Simulation summary

| compound | symmetry | theory | result |
|---|---|---|---|
| ZnMn3Te4 | I-42m | HSE06 | calculated smallest direct gap 2.79 eV; calculated band gap with SOC 2.55 eV |
| In₂NbO₅ | No. 7 | r2SCAN | calculated density 6.12 g/cm^3; energy above the lowest-energy combination of other phases 39 meV per atom |